DFT results

| crystal | symmetry | theory | work function φ [eV] |
|---|---|---|---|
| (110)-oriented Y3S4 surface | Pm-3m, No. 221 | r2SCAN | 2.94 |